With HSE06, we obtain for RbKH2S2O6 (P1) (-1.5% uniaxial strain along [001]) a longest center-to-vertex distance in the S coordination polyhedron of 1.621 angstrom and a mean lateral strain ε_lat of 0.375 %.
With r2SCAN, we obtain for Cd6S5Se (R3m) (external pressure of 1 GPa) a computed band-gap energy of 1.24 eV.
Calculations on LiZrNiIn (P4/nmm) with optB86b-vdW yield a computed band-gap energy of 0.00 eV.
With MACE-MPA-0 (machine-learned potential), we obtain for Cs2CuTe2 (C2/m) a lowest zone-centre optic mode frequency (negative when imaginary) of 35.65 cm⁻¹.
Calculations on Ta2W5 (R-3m) with HSE06 (remark: without LO-TO splitting) yield a maximum zone-center phonon frequency (no LO-TO splitting) of 211 cm⁻¹.
Calculations on Cs3PoF (Pm-3m) with PET-MAD-S 1.6 (machine-learned potential) yield an arithmetic mean of the Voigt and Reuss shear moduli of 12.07 GPa, an E_VRH of 29.01 GPa, an elastic stiffness c11 of 39.65 GPa, an elastic stiffness c12 of 4.53 GPa, an elastic stiffness c44 of 9.35 GPa and a Voigt-Reuss-Hill Poisson ratio ν_VRH of 0.202.
With HLE17, we obtain for hexagonal Gd2O3 (+1.8% shear, axes [11-20] and [1-100]) a magnetization M of 2.80 μB/atom.
Calculations on CaSiP2O8 (C2/c) ([001] axis strained uniaxially by -1.2%) with PET-OMat-S (machine-learned potential) yield a mean atomic volume of 11.4 A^3/atom.
Calculations on RbKCdO2 (I4mm) (-3% (001) biaxial strain) with LDA yield a m_e* of 0.61 mₑ.
With r²SCAN+D3(BJ), we obtain for C7H4Br2Se (P2_1/m) a computed band-gap energy of 1.08 eV.
Calculations on Yb4SiSe3 (I4/mmm) with HSE06 (remark: doubtful: it includes the strain energy of another functional's geometry) yield a heat of formation of -1.44 eV atom⁻¹.
Calculations on S (Cmcm) (external pressure of 3 GPa) with vdW-DF2 yield a computed lowest direct bandgap of 1.090 eV.
Calculations on MgSe2 (P6_3/mmc) with LDA (remark: doubtful: the cell's symmetry or starting geometry may have kept it from a lower structure) yield a heat of formation of -0.34 eV atom⁻¹.
Calculations on ZrMoSe4 (P2/m) with r²SCAN+rVV10 yield a computed band-gap energy of 0.00 eV.
Calculations on Sc3Ni4Zn2 (C2/m) with PBEsol yield a heat of formation of -0.42 eV atom⁻¹.
Calculations on Zn4Cd6SeSTe8 (P1) (+1% (001) biaxial strain) with HSE06 yield a computed lowest direct bandgap of 1.635 eV.